DFT results

At the PBE0-D3(BJ) level, gaseous Zr(MeCp)H3 shows a molecular dipole moment of 1.87 D, a HOMO energy level of -7.47 eV, a theoretical HOMO–LUMO gap of 5.92 eV, a zero-point vibrational correction of 340.4 kJ/mol, a standard molar entropy at 298 K of 374 J/(mol K) and a harmonic IR peak position of the most intense band of 1606 cm^-1. At the r²SCAN level, cleavage along the (100) plane of RuAl (ruthenium aluminide) in Pm-3m, #221 (remark: this method missed its lab check; r2SCAN probably overstates the clean faces' magnetism; leaves out plastic flow and lattice trapping) shows a mode I critical stress intensity factor from the Griffith criterion, minimized over crack-front directions of 1.30 MPa m^0.5 and a highest mode-I Griffith critical stress intensity KG among all crack-front directions of 1.32 MPa m^0.5. At the PBEsol ΔSCF on r2SCAN+rVV10 geometries level, an O atom (bonded to C, and to Hf of the surface; one of 2 alike) of intact adsorbed tricarbonyl(1,3-cyclohexadiene)ruthenium on hydroxylated monoclinic HfO2 (-111) facet with 2.3 terminal OH and 2.3 μ-OH groups per nm² (coverage 0.76 per nm²) (remark: its lab check passed, but had no case like this) shows an O 1s core ionization energy (relative to the vacuum level of the surface with no adsorbate, calibrated using one experimental peak) of 538.96 eV and an O 1s core-level shift with respect to the substrate line of 3.62 eV. According to transition-state theory on optB88-vdW//r2SCAN+rVV10, tricarbonyl(trimethylenemethane)ruthenium adsorbed on a full inhibitor layer of diethyl sulfide (bound by Et2S → C4H9S* + ½ H2; 2.7 per nm²) on bare copper(111) (1.48 nm² cell, gas at 10 Pa) (remark: not checked against measurements; with estimated vibrations) has a log10 of the equilibrium site occupancy (fraction of sites) by the intact molecule at 250 °C, neglecting reactions of -9.6. According to LAK, BaPtGe3 (barium platinum germanide) in I4mm, #107 (r2SCAN structure) has a G/A (ballistic) across (001) of 0.348 ×10¹⁵ S/m², a G/A (ballistic) across (100) of 0.441 ×10¹⁵ S/m², a G/A (ballistic) across (110) of 0.434 ×10¹⁵ S/m², a G/A (ballistic) across (101) of 0.435 ×10¹⁵ S/m² and a G/A (ballistic) across (111) of 0.431 ×10¹⁵ S/m². At the r²SCAN level, interstitial O in amorphous InGaZnO4 of low density (5.53 g/cm³) (at a site where it rests at charge 0 as a peroxide ion, with O bonded to Ga at 1.87 Å, Zn at 1.95 Å, and O bonded to Zn at 1.96 Å, Zn at 2.19 Å, Fermi level at the conduction band minimum, against ½O2) (remark: a learned potential made the glass; not checked against measurements, and a related check on crystals missed; one site in one model) shows an energy required to form the defect in charge state -2 of -0.86 eV. According to RPBE ΔSCF on r2SCAN+rVV10 geometries, a C atom (in C9H24NO3Si, which has no bond to the surface; bonded to 2 H, O and C; 3.9 Å above the adsorbate-free surface's top heavy atom) of reacted (3-aminopropyl)triethoxysilane (turned into C9H24NO3Si (with H from the slab, with no bond to the surface)) on Ru(0001), with a full layer of H in fcc hollows (coverage 0.63 per nm²) (remark: its lab check passed, but had no case like this; other products may be lower; the hole is probably overscreened in this small cell) has a BE(C 1s) relative to the Fermi edge with single-line experimental calibration of 286.69 eV. According to r2SCAN+rVV10//rev-vdW-DF2, the reaction Ni(tmeda)Cl2* → Ni(CH3N(CH3)CH2CHN(CH3)CH3)Cl2* + H* on Al/Ni-terminated NiAl(110) (tmeda: tetramethylethylenediamine) (remark: the same calculation in rev-vdW-DF2 missed its lab check; may be bound too weakly, as this method favours another spin) has a forward activation barrier from the adsorbed reactant of 2.26 eV and an ETS − E(gas-phase reactant) of 0.82 eV. At the r2SCAN+rVV10 level, the reaction H2(g) + C2H5* → H* + C2H6(g) (exchange with a surface group; the molecule's H atom bonds to the surface group's C atom, and the rest of the molecule stays on the surface) at a surface Al atom on otherwise H-covered AlN(0001) (H on three top atoms in four, a neighbouring Al bears H, 1.00 nm² cell) (remark: the saddle covers only part of the step) shows a transition-state Bader charge of the reacting Al atom of 2.47 e and a transition-state Bader charge of the reacting C atom of -0.64 e. At the ωB97M-V/C-PCM//B3LYP-D4 level, the aqueous cleavage of the Si-Ge bond of SiH2(GeH3)-GeH3 (a cluster model of SiGe) by water (helped by NH3) (3 further explicit waters, etchant at 1 mol/L, direct path with no adduct) (remark: this method missed its lab check) shows a relative Gibbs energy of the pre-reactive complex (25 °C, separated reactants as zero) of 42.3 kJ/mol, a free energy of activation for the first step (Si–O bond formation with Si–Ge bond scission and H transfer) measured from the separated reactants at 25 °C of 78.3 kJ/mol, a G(intermediate) − G(separated reactants) at 25 °C (bond broken, new group on the center) of 51.0 kJ/mol, a free energy of the hydrogen-transfer transition state TS2 with respect to the isolated reactants at 25 °C of 60.8 kJ/mol and a Gibbs free energy change from the separated reactants to the product complex at 25 °C of -20.4 kJ/mol. According to r2SCAN+rVV10//rev-vdW-DF2, the reaction WO2(CH3)Cl* → WO2Cl* + CH3* on W(110) (remark: the same calculation in rev-vdW-DF2 missed its lab check; an earlier saddle may be higher; the saddle is mainly another motion than the bond's breaking) has a forward activation barrier from the adsorbed reactant of 0.45 eV. At the r2SCAN-D4//PBE0-D3(BJ) level, the gas-phase reaction Sr(OH)2 → Sr(OH) + OH (remark: not checked against measurements) shows a DH_298 (bond dissociation enthalpy) of 425.5 kJ/mol. According to rev-vdW-DF2//r2SCAN+rVV10, the etch step *ReCl + *Cl → ReCl2(g) (the Re is an adatom, and takes Cl from the terrace) on Cl-covered Re(0001) (3.8 Cl atoms per nm² on the terrace) (1.05 nm² cell) (remark: not checked against measurements; a higher saddle may lie on the way; the open-shell product is less sure) has an overall activation energy with desorption included, taken as the largest climb from any state to a later one of 6.18 eV. At the ωB97M-V//ωB97X-D3(BJ) level, the gas-phase dissociation AlH3(SMe2)⁻ (in loosely held pieces) → AlH2(SMe2) + H⁻ (remark: not checked against measurements) shows an energy change on dissociation at 0 K of 3.37 eV. At the transition-state theory on optB88-vdW//r2SCAN+rVV10 (no better than guessing on published processes) level, the initial uptake of methoxo(methyl)bis(methylcyclopentadienyl)hafnium after the inhibitor 3-hexyne (100 Pa; a layer with a one-molecule gap in each cell wherever it stays) on Cu(111) (clean) vs. a-HfO2 (6.7 OH nm⁻²) (precursor at 10 Pa) (remark: r2SCAN+rVV10 missed its lab check on sticking probabilities; first steps on ideal surfaces, not a film's selectivity; one patch of a glass that a learned potential made; the limits are for a further step that takes 1 s or no time; this approach missed its lab check on selectivity; uptake on HfO2 may be too low) shows a lower bound on log10 of the ratio of uptake rates, Cu(111) to HfO2, at 150 °C of -10.3, a lower bound on log10 of the ratio of uptake rates, Cu(111) to HfO2, at 250 °C of -9.7, a lower bound on log10 of the ratio of uptake rates, Cu(111) to HfO2, at 350 °C of -6.5, an upper estimate of log10 of the uptake rate on Cu(111) relative to HfO2 at 150 °C of -1.0, an upper estimate of log10 of the uptake rate on Cu(111) relative to HfO2 at 250 °C of -0.9 and an upper estimate of log10 of the uptake rate on Cu(111) relative to HfO2 at 350 °C of -0.9. According to r2SCAN with spin–orbit coupling, Ir6Sn5B2 in P-62m (r2SCAN structure) has an average Fermi velocity of 5.51 ×10⁵ m/s. At the harmonic transition-state theory on rev-vdW-DF2 level, Ta(CO)3(a) → Ta(CO)2(a) + CO(a) at the Al-terminated Al3Ta(110) surface (remark: this method missed its lab check on barriers) shows a lg(k_fwd/s⁻¹) at 200 °C of -2.8, a lg(k_fwd/s⁻¹) at 300 °C of -0.1, a lg(k_fwd/s⁻¹) at 400 °C of 1.8 and a log10 kb (s⁻¹ per site, unit coverages) at 300 °C of 7.2. According to ωB97M-V/SMD//B3LYP-D4, the Ge(SiH3)2(OH)-GeH3/H2O etch reaction (SiGe cluster model, Ge-Ge bond breaking, aqueous) (3 further explicit waters, in pure water, associative path) (remark: this method missed its lab check; in ωB97M-V/SMD it lies below a neighboring minimum, so is no barrier from that side) has a Gibbs energy of activation for TS1 measured from the separated reactants (Ge-O formation and H transfer, 25 °C) of 131.9 kJ/mol, a Gibbs free energy of TS3 (H transfer) relative to the separated reactants at 25 °C of 135.6 kJ/mol and a Gibbs free energy change at 25 °C from the separated reactants to transition state 4 (H-transfer step) of 131.9 kJ/mol. According to ωB97M-V/C-PCM//B3LYP-D4, hydrolytic Ge–Si cleavage facilitated by aqueous ethylenediamine in a Ge(SiH3)(OH)2-SiH3 cluster representing SiGe (3 further explicit waters, etchant at 1 mol/L, associative path) (remark: this method missed its lab check; in ωB97M-V/SMD it lies below a neighboring minimum, so is no barrier from that side) has a Gibbs energy of activation for TS1 measured from the separated reactants (Ge-O formation and H transfer, 25 °C) of 31.9 kJ/mol. At the rev-vdW-DF2//r2SCAN+rVV10 level, the reaction O-Hf(C5H5)(NMe2)2* + H2S → O-Hf(C5H5)(NMe2)(SH)* + HNMe2 (co-reactant's ligand exchange; following O-H* + HfCp(NMe2)3 → O-Hf(C5H5)(NMe2)2* + HNMe2; the grafted Hf is bonded to one O of the surface) on alpha-cristobalite SiO2 (101) surface, single silanol coverage 4.9 /nm² (1.63 nm² cell) (remark: not checked against measurements) shows an adsorption energy before reaction (negative if bound) of -0.42 eV, an E(separated products) − E(separated reactants) of -0.20 eV, a reaction energy from separated reactants to separated products, best site found of -0.37 eV, a pre-desorption reaction energy, from separated reactants to adsorbed products of -0.52 eV and a desorption energy of the gaseous product of 0.32 eV. According to HSE, a Si dangling bond (backed by two Si and one O) near the interface of SiO2 on Si0.75Ge0.25(001) strained to Si (0.7 Å into the Si0.75Ge0.25 from interface 2, total charge 0, reaction: Si-H → bare Si + H in a nearby bond) (remark: one path at one site in one model; this method missed its lab check) has an Ea,fwd of 2.94 eV, an energy of the transition state relative to the final state of 0.76 eV and an energy of reaction (final minus initial state) of 2.18 eV. According to r²SCAN, a self-supporting film (orientation (111), thickness 0.46 nm) of Mo3Si (trimolybdenum silicide) in Pm-3n, #223 (7 atomic layers, both faces Si-terminated, 300 K, current along [1-21]) (remark: not checked against measurements) has a Sharvin conductance per width GSh/W at a Fermi-level offset of -0.2 eV of 1.08 G₀/nm, a Sharvin conductance per width GSh/W at a Fermi-level offset of -0.1 eV of 1.69 G₀/nm, a Sharvin conductance per width GSh/W at a Fermi-level offset of +0.1 eV of 2.47 G₀/nm and a Sharvin conductance per width GSh/W at a Fermi-level offset of +0.2 eV of 1.96 G₀/nm. According to GGA-PBEsol, rock salt GaN with Mg on 2.08% of the cation sites and O on 2.08% of the anion sites (stress-free, one quasi-random Ga47MgN47O cell) (remark: not checked against measurements) has a lattice parameter a of 4.222 Å. At the ωB97M-V/C-PCM//B3LYP-D4 with no outer waters level, the conversion of [Cd(H2O)7]²⁺ to [Cd(C6H5N3)(H2O)5]²⁺ in water with uptake of one C6H5N3 and loss of 2 H2O (ligand, in any protonation state: benzotriazole) (remark: the same calculation in ωB97M-V/SMD missed its lab check) shows a binding constant expressed as log10 K at 25 °C of 1.9. At the ωB97M-V//ωB97X-D3(BJ) level, gaseous SeH(OtBu) (name: (tert-butoxo)hydridoselenium) (remark: not checked against measurements) shows a VIE of 8.82 eV and an electron affinity E(optimized neutral) − E(optimized anion) of 0.61 eV. According to DD-r2SCAN, Ga-site Mo in wurtzite gallium nitride (in its lowest form at each charge) (remark: not checked against measurements) has a relaxation volume at charge +2, Fermi level at the top of the valence band of 5.4 Å^3, a relaxation volume (charge state +2, electron reservoir at the CBM) of 17.5 Å^3, a rate of change of the formation energy with equibiaxial tensile strain in (001), charge +2, Fermi level at the top of the valence band of -194 meV/%, a rate of change of the formation energy with uniaxial-stress tensile strain along [100], q = +2, Fermi energy at the valence band edge, lowest value over orientations of -70 meV/% and an upper limit over orientations of the formation energy vs. tensile strain slope, uniaxial stress along [100], charge +2, Fermi energy at the valence band edge of -56 meV/%. According to PBE0-D3(BJ) on r2SCAN+rVV10 geometries, one Ne atom in Al2O3 in non-crystalline form (at one cell's bottleneck, in a ring of 6 Al and 6 O atoms, centred 0.68 Å from the nearest atom of the undisturbed glass, closest contact Ne to O 2.17 Å) (remark: not checked against measurements; a learned potential made the glass; bonds of the glass change) has an overall permeation barrier along the optimal minimum-energy path (MEP) through the glass, referenced to the isolated gas species of 3.55 eV and a diffusion barrier (highest point on the lowest-barrier path through the glass, relative to the lowest-energy site) of 3.24 eV. At the CCSD(T)//ωB97X-D3(BJ) level, the gas-phase dissociative electron attachment e⁻ + AlPhCl2 → AlPhCl⁻ + Cl (remark: not checked against measurements) shows a thermochemical threshold Eth(0 K) of 3.29 eV. At the harmonic transition-state theory on r2SCAN+rVV10//rev-vdW-DF2 level, BH_ads → B_ads + H_ads on the (111) surface of nickel (remark: the same calculation in rev-vdW-DF2 missed its lab check on barriers) shows a lg(k_fwd/s⁻¹) at 200 °C of 6.6, a lg(k_fwd/s⁻¹) at 300 °C of 7.8, a lg(k_fwd/s⁻¹) at 400 °C of 8.7 and a log10 kb (s⁻¹ per site, unit coverages) at 300 °C of 10.5. According to r²SCAN, O_i diffusion in Pd (palladium) in Fm-3m, #225 (at the highest saddle for diffusion in three dimensions, O next to 3 Pd) (remark: run without spin, though r2SCAN would give the crystal moments) has a closest O-Pd contact of 1.94 Å, a distance from O to the nearest ideal Pd lattice site of 1.64 Å and a site-to-site distance d for the O jump of 1.69 Å. According to r²SCAN, Al on C's site in C in Fd-3m has a Q_Bader(Al), q = +1 of 2.41 e, a Q_Bader(Al), q = 0 of 2.42 e and a Q_Bader(Al), q = -1 of 2.42 e. At the r2SCAN+rVV10 level, SiH(NMe2)3 adsorbed on bare cubic TaN(100), distorted (coverage 0.65 per nm², intact) (remark: this method missed its lab check; the thin slab distorts; the surface is metastable, as it has a lower form) shows an E_slab+ads − E_slab − E_ads,free of -2.48 eV.